DFT results

PtHfS4 (space group P1), at 3 GPa / r²SCAN+D3(BJ) / lattice parameter a 6.585 Å / b-axis length 6.843 Å / c lattice constant 10.82 Å / density 7.208 g cm⁻³ / mean nearest-neighbour distance 2.414 Å / shortest Hf nearest-neighbour distance 2.445 Å